First-principles data

| Formula | Symmetry | Method | Volume [Å^3/atom] |
|---|---|---|---|
| Mg2ZnO3 | P4/nmm | SevenNet-l3i5 (machine-learned potential) | 9.8 |